Simulation summary

Q: What does r2SCAN-D4//ωB97X-D3(BJ) give for the abstraction reaction B(CH3)3 + O → B(CH2)(CH3)2 + OH in the gas phase?
A: The enthalpy of reaction at 298 K is -48.8 kJ/mol.

Task: estimate the r2SCAN-D4/SMD//B3LYP-D4 result for the oxidation of Si(OH)3-H at the Si-H bond by aqueous H2O2 in the presence of HCl (3 additional explicit water molecules, 1 M preassociated etchant, stepwise oxidation) (remark: this method missed its lab check; the change with temperature is unreliable).
Answer: log₁₀(k_TST/s⁻¹) per bond (80 °C, [preassociated etchant] = 1 M) 1.9

Q: What does rev-vdW-DF2//r2SCAN+rVV10 give for acetic acid adsorbed on GaN(10-10), with one NH2 on each top Ga and one H on each top N (intact molecule, surface coverage 1.01 nm^-2) (remark: not checked against measurements; at best metastable, as a reacted form is lower in r2SCAN+rVV10)?
A: The energy of adsorption, negative when adsorption is favorable is -0.73 eV.

Task: estimate the DD-r2SCAN result for Ge on Y's site next to N on O's site in cubic Y2O3 (space group Ia-3) (in its lowest form at each charge) (remark: not checked against measurements).
Answer: lowest principal value of the force dipole tensor at defect charge q = 0 (positive when it dilates the crystal) -11.4 eV, intermediate eigenvalue of the elastic dipole tensor in charge state 0 (positive for lattice expansion) -10.6 eV and largest eigenvalue of the defect force-dipole tensor at charge 0 (positive when the defect expands the lattice) -6.1 eV

Task: estimate the r2SCAN+rVV10 result for the band of the Hf-O stretch of O bonded to C and Hf (mixed with the motion of the slab's own bonds; skeletal bend at Al bonded to six O; 2 modes per cell) at the reacting site after the step O-H* + Hf(OMe)4 → O-Hf(OMe)3* + MeOH on surface-hydroxylated α-Al2O3(0001) with bridge-bonded OH at an areal density of 15.3 nm⁻² (in-plane cell area of 1.4 nm²) (remark: the product may have lower forms; less sure, as it couples to atoms that were held).
Answer: weight of the assigned motion in the band 42 %

Q: What does PBEsol ΔSCF on r2SCAN+rVV10 geometries give for a surface Co atom (bonded to 7 Si, and to Al of the adsorbate; 0.6 Å below the adsorbate-free surface's top heavy atom) beside intact adsorbed AlMeCl2 on Si-terminated bare CoSi2(111) surface (outermost trilayer Si-Co-Si) (coverage = 0.91/nm2) (remark: its lab check passed, but had no case like this; its calibration, in a metal, may not carry over; at best metastable, as a reacted form is lower)?
A: The Co 2p3/2 binding energy (referenced to the Fermi level, calibrated to one measured line) is 778.72 eV.

Q: What does HSE06-D3(BJ)//r2SCAN+rVV10 give for the reaction AsH2* → AsH* + H* (decomposition of an adsorbed fragment; the group's H moves to a surface As atom that is three or more bonds from its site) at two bonded surface atoms (In-AsH2 and As-H) on otherwise bare InAs(110) (A = 1.57 nm² per surface cell) (remark: not checked against measurements; the surface rearranged as it relaxed)?
A: The reaction energy, E(products) − E(reactants) is 0.89 eV and the reaction energy to the product, at the best site found is 1.47 eV.

Task: estimate the RPBE ΔSCF on r2SCAN+rVV10 geometries result for an O atom (in CO; bonded to C; one of 2 alike) of the adsorbed product of the step W(CO)5* → W(CO)4* + CO* (earlier: W(CO)6 dissociates at its bond to CO) on bare Pt(111) slab (coverage = 0.94/nm2) (remark: its lab check passed, but had no case like this; the program warned about the relaxation's electronic state; the product may have lower forms).
Answer: O 1s binding energy (referenced to the Fermi level, calibrated to one measured line) 530.39 eV

Task: estimate the DFT (r2SCAN) result for a pair made of sulfur on the oxygen site and a gallium vacancy in β-gallium(III) oxide (mean bond lengths 1.84 Å to the 4 O neighbours of the Ga site and 1.87 Å to the 3 Ga neighbours of the O site, net magnetization 0 μB at charge +1 and 1 μB at charge 0) (remark: one charge is never the lowest (negative U); the same atoms are lower as another defect; it has rearranged away from the named sites; from an extrapolated curve; such values missed their lab check).
Answer: lattice relaxation energy in charge state 0, starting from the relaxed structure of charge state +1 2.20 eV and Huang–Rhys factor on the q = 0 potential energy surface, starting from the q = +1 structure 53

Task: estimate the rev-vdW-DF2 result for the band of the antisymmetric deformation of CH3 bonded to C (2 modes per cell) at the reacting site after the step Si-H* + Si(nPr)(OMe)3 → Si-Si(nPr)(OMe)2* + MeOH on Si(100)-(2×1), with one H on each dimer atom (1.2 nm² cell) (remark: not checked against measurements; the product may have lower forms).
Answer: infrared intensity I_⊥ (per cell, field perpendicular to the surface plane) 3.9 km/mol

Q: What does DFT (r2SCAN) give for an O atom (bonded to 4 In; 2.71 Å from the defect) at an O vacancy holding one H (charge +1; as H on metal; the missing O was bonded to 4 In; nearest metals In at 2.0 Å, In at 2.3 Å, In at 2.4 Å, In at 2.8 Å and In at 4.0 Å) in amorphous-phase In2O3 (remark: such values missed their lab check; a learned potential made the glass)?
A: The C_Q(¹⁷O) is 2.07 MHz and the asymmetry parameter of the nuclear quadrupole interaction is 0.69.

Q: What does HSE06 on r2SCAN geometries give for an O atom (bonded to 1 Ga and 2 Zn; 3.95 Å from the defect) at an O vacancy (charge 0; the missing O was bonded to 3 Ga; nearest metals Ga at 1.6 Å, Ga at 1.7 Å, Ga at 2.4 Å, Zn at 3.0 Å and Zn at 3.4 Å) in amorphous Ga-Zn oxide (Ga:Zn = 1:1) (remark: such values missed their lab check; a learned potential made the glass)?
A: The C_Q(¹⁷O) is 4.97 MHz.

Task: estimate the hybrid DFT (HSE06) result for Lu on Hf's site next to Ti on Hf's site in monoclinic HfO2 (space group P21/c) (charge 0, spin 1/2, about C1 symmetry, nucleus: Hf with 7 O at 2.04 to 2.23 Å, 2.23 Å from the atom with the most spin) (remark: hardly checked against measurements for such a metal; the isotropic part lacks core polarization).
Answer: isotropic component of the ¹⁷⁷Hf hyperfine tensor -14.2 MHz and dipolar ¹⁷⁷Hf hyperfine coupling constant T (A∥ = a_iso + 2T) -0.69 MHz

Task: estimate the HSE06 ΔSCF on r2SCAN geometries result for the O atom (of those within 4 Å) whose 1s level changes most at an O vacancy holding one H (charge -1; with two electrons trapped on metals) in amorphous In-Ga-O with In:Ga = 1:1 (remark: not checked against measurements; a learned potential made the glass; without the cell's charged background, about 0.2 eV higher per unit of positive charge; some sites may ionize in a larger cell; some sites aren't minima in HSE06; some sites include a lasting rearrangement of the glass; most sites are probably less stable than at charge +1).
Answer: average O 1s BE shift for the 8 sites with 1 In and 2 Ga nearest neighbors (vs. the O mean in the defect-free film) -0.40 eV

Task: estimate the hybrid DFT (HSE06) result for interstitial As in zinc-blende GaAs (space group F-43m) (net spin 0 μB at charge +1 and 1 μB at charge 0, in a metastable form at charge +1) (remark: such values missed their lab check).
Answer: luminescence band width at 0 K for capture of an electron by the defect with charge +1 0.12 eV and PL FWHM (0 K, hole capture, initial charge 0) 0.11 eV

Task: estimate the DFT (r2SCAN) result for vacancy-mediated hafnium diffusion in tantalum hemicarbide (space group P-3m1) (on the Ta sublattice, in a pair with one Ta vacancy) (remark: not checked against measurements; activation energies built on it missed their lab check).
Answer: activation energy for migration within the (001) plane 3.45 eV, E_m (3D), upper bound 6.14 eV and highest saddle-point energy for solute jumps, relative to the most stable solute–vacancy pair 2.20 eV

Q: What does ωB97X-D3(BJ) give for gaseous NbCl4(NEtMe)⁺ (doublet, cation of: tetrachloro(ethylmethylamido)niobium) (remark: the ion is at best metastable)?
A: The zero-point energy is 3.152 eV.

Task: estimate the optB88-vdW on rev-vdW-DF2 geometries result for an ordered monolayer of the carboxylic acid C12H22O2 (R-COOH → RCOO* + ½ H2, R = undec-10-enyl) on adsorbate-free Ru(0001) surface (coverage 3.97 molecules nm⁻², 1 per surface cell) (remark: this kind of calculation missed its lab check; such changes were mostly too negative; noisy by about 0.05 eV).
Answer: work function change upon coating -1.35 eV

Q: What does optB88-vdW//rev-vdW-DF2 give for Ni(iPr-amd)2* → Ni(CH3CH(CH2)NC(CH3)NCH(CH3)CH3)(iPr-amd)* + H* on Al/Ni-terminated NiAl(110) with 2.4 CH3 per nm² preadsorbed (1.64 nm² cell, iPr-amd: N,N'-diisopropylacetamidinate) (remark: the same calculation in rev-vdW-DF2 missed its lab check on clean surfaces' barriers; any barrier to entering the layer is left out; DFT didn't follow the whole path)?
A: The apparent activation energy relative to the gas-phase reactant is -1.61 eV.

Task: estimate the HSE06-D3(BJ) on r2SCAN+rVV10 geometries result for one N atom on free-standing monolayer h-BN with a four-atom hole (one N and its three neighbours) (at the landing position) (remark: bonds of the sheet break open).
Answer: magnetic moment from the integrated net spin density 1 Bohr magnetons and calculated Γ-point band gap (68-atom sheet supercell) 0.95 eV

Task: estimate the HSE06+D3(BJ)//r2SCAN+rVV10 result for ZnO(10-10)-supported Mn_2 (clean surface, wurtzite phase) (lowest total energy among the structures sampled, no cluster-surface reaction) (remark: the same calculation in r2SCAN+rVV10 missed its lab check; the intact adatom is only metastable; the program warned about an electronic state).
Answer: E_b/n relative to isolated adatoms (positive = attractive) 0.16 eV and single-atom removal energy, referenced to an isolated adatom on the surface 0.32 eV

Q: What does harmonic transition-state theory on rev-vdW-DF2 give for the elementary step Al(CH3)2Cl* → Al(CH3)Cl* + CH3* on the Al-terminated D0₂₃-ZrAl3(110) slab (remark: this method missed its lab check on barriers; no saddle, as the path falls straight to the products)?
A: The log10 of the forward rate coefficient in s⁻¹ at 200 °C is 13.0, the log10 of the forward rate coefficient in s⁻¹ at 300 °C is 13.1, the log10 of the forward rate coefficient in s⁻¹ at 400 °C is 13.1, the log10 of the reverse rate constant in s⁻¹ at 300 °C, per site at unit coverages is 11.6 and the log10 of the reactive sticking coefficient at 300 °C is 0.0.

Q: What does hybrid DFT (HSE06) give for a P vacancy near the interface between HfO2 and In-terminated InP(001) (2.0 Å into the InP from interface 2, the lower cation-terminated (001) face of InP against HfO2, at a site bonded to 4 In) (remark: one site in one model)?
A: The net spin magnetic moment in charge state -2 is 1 Bohr magnetons, the d_min(In–In) across the vacancy, q = -2 is 3.07 Å and the maximum Hirshfeld spin moment on a single atom (In), charge state -2 is 0.31 Bohr magnetons.

Q: What does rev-vdW-DF2 give for an ordered monolayer of the alkyne C6H10 (R-C≡CH → RCC* + ½ H2, R = butyl) on adsorbate-free Au(111) surface (remark: not checked against measurements; without the herringbone reconstruction; a small difference, which magnifies errors)?
A: The reaction energy per additional molecule as coverage goes from 3.92 to 4.58 nm⁻² (negative if favourable) is 0.2 eV and the reaction energy per additional molecule as coverage goes from 4.58 to 5.49 nm⁻² (negative if favourable) is 0.2 eV.

Task: estimate the RPBE result for a 2-atom Ni cluster on Mo(110), with half a layer of O in threefold hollows (2×1) (lowest form found, including any reaction with the surface) (remark: the same calculation in r2SCAN+rVV10 missed its lab check; it reacts with the surface, and a lower structure may well be missing).
Answer: E_b/n relative to isolated adatoms (positive = attractive) 0.12 eV, E_f/atom, referenced to the bulk metal 0.86 eV and per-atom atomization energy of the supported cluster, to free atoms and the bare surface 3.28 eV

Q: What does r2SCAN+rVV10//rev-vdW-DF2 give for the elementary step Ir(CH2CHCH2)3* → Ir(CH2CHCH2)2(CH2CHCH)* + H* on O-covered Ir(211) with 7.7 preadsorbed O atoms per nm² (in-plane cell area 1.82 nm²) (remark: the same calculation in rev-vdW-DF2 missed its lab check on clean surfaces' barriers)?
A: The E_a from the adsorbed reactant is 0.26 eV and the apparent activation energy relative to the gas-phase reactant is -2.37 eV.

Q: What does PBEsol ΔSCF on r2SCAN+rVV10 geometries give for a surface Zr atom (bonded to 6 O, and to N of the adsorbate; 1.6 Å below the adsorbate-free surface's top heavy atom) beside intact adsorbed NH3 on hydroxylated (-111) surface of monoclinic ZrO2 with 4.5 bridging OH groups per nm² (coverage = 0.75/nm2) (remark: its lab check passed, but had no case like this; its calibration, in a metal, may not carry over; a bond of the surface opens; less sure for a transition metal in a compound)?
A: The Zr 3d5/2 BE (vs. E_vac of the adsorbate-free surface, one-point calibration to experiment) is 185.49 eV.

Task: estimate the PBEsol on r2SCAN+rVV10 geometries result for a shorted capacitor of polar (Pca21) Hf0.5Zr0.5O2 (111) between Pt(111) electrodes (6 cation planes thick, ordered alloy, fcc Pt strained to fit the film, abrupt single-domain model, polarization counted from cubic fluorite, with 1/2 O added and 1/2 H added for each outermost cation at its top interface) (remark: not checked against measurements; an electrode reconstructed).
Answer: change in mean electron barrier of both interfaces on polarization reversal (P_up − P_down) 0.00 eV and ΔE (P_up state minus P_down state) -0.21 J/m²

Q: What does rev-vdW-DF2 give for the band of the scissor of NH2 bonded to Si (2 modes per cell) at the reacting site after the step N-H* + Ru(EtCp)(dmpd) → N-Ru(EtCp)* + Hdmpd (dmpd = 2,4-dimethylpentadienyl) on β-Si3N4(0001) with 6.0 NH2 and 6.0 NH per nm² (1.5 nm² cell) (remark: such values missed their lab check in r2SCAN+rVV10; the product may have lower forms)?
A: The intensity-weighted band center in the harmonic approximation is 1457 cm^-1.

Task: estimate the hybrid DFT (HSE06) result for a Si vacancy with added 3 H near the interface of SiO2 on 4H-SiC(11-20) (2.3 Å into the 4H-SiC from interface 1) (remark: one site in one model; the defect moves or rebonds away from this site; its rebonding leaves an atom further out short of a bond; not checked against measurements).
Answer: passivation energy E_pass vs. H2 molecules at E_F = E_v + E_g/2 of 4H-SiC (exothermic if negative) -3.91 eV

Task: estimate the DFT (r2SCAN) result for potassium on the titanium site in titanium disilicide (space group Fddd) (element-rich limits at μ_i = μ_i(pure element) or where a vacancy formation energy reaches zero, other compounds neglected) (remark: not checked against measurements).
Answer: K impurity formation energy in the Ti-rich limit, referenced to bulk K 7.55 eV and K impurity formation energy in the Si-rich limit, referenced to bulk K 5.96 eV

Task: estimate the PBEsol ΔSCF on r2SCAN+rVV10 geometries result for an N atom (in C6H18MoN3; bonded to 2 C and Mo; accepting an H bond from O; one of 3 alike) of the adsorbed product of the step O-H* + Mo(NMe2)4 → O-Mo(NMe2)3* + HNMe2 on (101) surface of α-cristobalite SiO2 with a single-silanol density of 4.9 nm⁻² (coverage = 0.61/nm2) (remark: its lab check passed, but had no case like this; the product may have lower forms).
Answer: N 1s BE (vs. E_vac of the adsorbate-free surface, one-point calibration to experiment) 403.98 eV